First-principles data

* MnMo2 [I4/mmm, tetragonal]: LDA (VWN) (remark: not the ground state) magnetic moment per atom 0.42 μB per atom
* HfZrMn4 [F-43m], spins up-up-down-down: r²SCAN magnetic moment per atom 0.00 μB per atom
* AlMnRuZr [F-43m, cubic], ε_[001] = +1.6%, uniaxial: OFR2 magnetic moment per atom 0.50 μB per atom
* Sn2CoFe4 [R-3m, rhombohedral], at p = 6 GPa: PBEsol magnetic moment per atom 1.32 μB per atom
* Co3Ni5Al4 [P3m1]: PBEsol (remark: doubtful) magnetic moment per atom 0.26 μB per atom
* Ag6Co2Ti3Zr5 [I4mm, tetragonal]: PBEsol magnetic moment per atom 0.10 μB per atom
* VBaI4 [P2/m, monoclinic], 120° spin spiral: rev-vdW-DF2 magnetic moment per atom 0.00 μB per atom
* IrLaSbO6 [P-31m, trigonal]: HSE06 magnetic moment per atom 0.11 μB per atom
* Mn3Co2Ni7 [Pmmm]: LAK magnetic moment per atom 1.60 μB per atom
* CuV2O6 [P-1], -2.4% biaxial strain in the (001) plane: mBJ magnetic moment per atom 0.11 μB per atom
* InLi2Gd2 [P4/mbm, tetragonal]: r²SCAN magnetic moment per atom 3.34 μB per atom
* Ni3Pt2Pd2 [Cmmm, orthorhombic]: PBEsol magnetic moment per atom 0.42 μB per atom
* GaMn6ZrSi5 [P-6m2, hexagonal]: r²SCAN magnetic moment per atom 0.95 μB per atom
* Zn3Cr [I4/mmm, tetragonal]: r²SCAN+rVV10 magnetic moment per atom 0.85 μB per atom
* Fe7Pd9 [I4/mmm]: TM (remark: not the ground state) magnetic moment per atom 0.20 μB per atom
* PdNi7 [P-6m2]: BEEF-vdW magnetic moment per atom 0.59 μB per atom